Simulation summary

GaIn5P3Sb3 (Pmm2) / DFT-PBEsol / formation enthalpy: -0.1 eV/atom
Si3CO8 (C2) / hybrid DFT (HSE06) / calculated band-gap energy: 8.0 eV